an N vacancy with added 2 H near the interface of Si3N4 on the polar faces of GaN, 1.4 Å into the GaN from interface 1, the Ga face, (0001), of GaN against Si3N4 by hybrid DFT (HSE06) (remark: one site in one model; the passivant doesn't stay bonded at the defect; its depth differs with its charge; not checked against measurements) → binding energy (positive if bound) relative to 2 separate atoms of interstitial H 4.9 Å into the GaN (Fermi level at the VBM of GaN) -0.08 eV, binding energy (positive if bound) relative to 2 separate atoms of interstitial H 4.9 Å into the GaN (Fermi level at mid-gap of GaN) 0.81 eV